DFT results

kesterite Cu2ZnSnS4, +2.4% biaxial strain in the (110) plane, other dimensions held
functional: PBEsol
ΔE vs. the undeformed cell: 11.64 meV atom⁻¹
average in-plane stress (tensile positive): 3.949 GPa

In4SiS4 (Cc), -1% uniaxial strain along [010]
functional: SevenNet-l3i5 (machine-learned potential)
ΔE vs. the undeformed cell: 0.108 meV atom⁻¹
σ (uniaxial, tension positive): -0.131 GPa

Fe3CoPd2Ni6 (P4mm), +1.5% biaxial strain in the (110) plane, other dimensions held
functional: PET-OMat-S (machine-learned potential)
ΔE vs. the undeformed cell: 6.594 meV atom⁻¹
average in-plane stress (tensile positive): 5.857 GPa

ordered CdS0.25Se0.5Te0.25 (P-4m2), +1% uniaxial strain along [001], other dimensions held
functional: Stillinger-Weber (force field)
ΔE vs. the undeformed cell: 0.710 meV atom⁻¹
σ (uniaxial, tension positive): 0.812 GPa

Sn4GeTe5 (I4/mmm), +3% uniaxial strain along [001], other dimensions held
functional: MS0
ΔE vs. the undeformed cell: 10.76 meV atom⁻¹
σ (uniaxial, tension positive): 3.439 GPa

FeCo7 (Fm-3m), +1% biaxial strain in the (001) plane
functional: PBEsol
ΔE vs. the undeformed cell: 1.741 meV atom⁻¹
average in-plane stress (tensile positive): 2.638 GPa

Ga4NP2As (Cm), +3% uniaxial strain along [001], other dimensions held
functional: SOGGA
ΔE vs. the undeformed cell: 8.493 meV atom⁻¹
σ (uniaxial, tension positive): 4.983 GPa

orthorhombic antiperovskite Ca3SiO (Pnma), -0.5% biaxial strain in the (010) plane
functional: PBEsol
ΔE vs. the undeformed cell: 0.515 meV atom⁻¹
average in-plane stress (tensile positive): -0.708 GPa

WRu2Ni3Al4 (P4mm), +3% uniaxial strain along [110], other dimensions held
functional: PET-OMat-S (machine-learned potential)
ΔE vs. the undeformed cell: 10.84 meV atom⁻¹
σ (uniaxial, tension positive): 8.693 GPa

ordered SrTe0.75S0.25 (Pm-3m), +1% uniaxial strain along [001]
functional: LDA
ΔE vs. the undeformed cell: 0.819 meV atom⁻¹
σ (uniaxial, tension positive): 0.953 GPa

HfSnS2Te2 (P-3m1), -2% biaxial strain in the (0001) plane
functional: r2SCAN+D3(BJ)
remark: doubtful
ΔE vs. the undeformed cell: 8.784 meV atom⁻¹

K2Cd2STeSe (Cm), +1.5% biaxial strain in the (001) plane, other dimensions held
functional: CHGNet 0.3.0 (machine-learned potential)
ΔE vs. the undeformed cell: 1.310 meV atom⁻¹
average in-plane stress (tensile positive): 0.408 GPa

ordered Mo0.5W0.5O3 (P4mm), -0.8% uniaxial strain along [110]
functional: PBEsol
ΔE vs. the undeformed cell: 1.188 meV atom⁻¹
σ (uniaxial, tension positive): -3.664 GPa

Zr3InN (Pm-3m), -2% uniaxial strain along [001]
functional: AM05
remark: doubtful
ΔE vs. the undeformed cell: 0.349 meV atom⁻¹

La4CoBiSb (Amm2), +3% uniaxial strain along [100], other dimensions held
functional: MACE-MPA-0 (machine-learned potential)
ΔE vs. the undeformed cell: 6.801 meV atom⁻¹
σ (uniaxial, tension positive): 2.276 GPa

Cs2AgBiBr6 (Fm-3m), +2.4% biaxial strain in the (001) plane, other dimensions held
functional: PET-OMat-S (machine-learned potential)
ΔE vs. the undeformed cell: 5.309 meV atom⁻¹
average in-plane stress (tensile positive): 0.847 GPa

V3Cr5 (P4/mmm), +2% biaxial strain in the (110) plane
functional: SevenNet-0 (machine-learned potential)
ΔE vs. the undeformed cell: 1.156 meV atom⁻¹
average in-plane stress (tensile positive): 0.642 GPa

ZnInPO (Pmc2_1), -2.25% uniaxial strain along [100]
functional: CHGNet 0.3.0 (machine-learned potential)
remark: doubtful: it relaxed to a cell whose proportions differ from the given one's by over 8%
ΔE vs. the undeformed cell: 1.070 meV atom⁻¹
σ (uniaxial, tension positive): -0.798 GPa

paramelaconite (Cu4O3), -1.6% biaxial strain in the (110) plane
functional: PBEsol
remark: doubtful
ΔE vs. the undeformed cell: 1.850 meV atom⁻¹
average in-plane stress (tensile positive): -1.565 GPa

Pd2CoSn4 (C2/m), -1.5% biaxial strain in the (001) plane
functional: PET-MAD-S 1.6 (machine-learned potential)
ΔE vs. the undeformed cell: 3.503 meV atom⁻¹
average in-plane stress (tensile positive): -1.957 GPa

In2Ga4Te5Se (Cm), -1.5% biaxial strain in the (010) plane
functional: PET-MAD-S 1.6+D3(BJ) (machine-learned potential)
ΔE vs. the undeformed cell: 2.462 meV atom⁻¹
average in-plane stress (tensile positive): -0.856 GPa

MnCu4Hg5 (P4/mmm), +2.4% biaxial strain in the (001) plane
functional: MACE-MPA-0 (machine-learned potential)
ΔE vs. the undeformed cell: 1.152 meV atom⁻¹
average in-plane stress (tensile positive): 0.497 GPa

Co3Ni3GeSi5 (Pmm2), -0.5% biaxial strain in the (001) plane
functional: PET-OMat-S (machine-learned potential)
ΔE vs. the undeformed cell: 0.552 meV atom⁻¹
average in-plane stress (tensile positive): -1.519 GPa

Mo2C (Pbcn), +1.5% biaxial strain in the (100) plane, other dimensions held
functional: r2SCAN
remark: doubtful
ΔE vs. the undeformed cell: 11.38 meV atom⁻¹